{"compound": "HfRhSn", "space_group": "P-62m", "method": "r2SCAN", "resistivity–mean free path product along the worst axis [×10⁻¹⁶ Ω m²]": 317}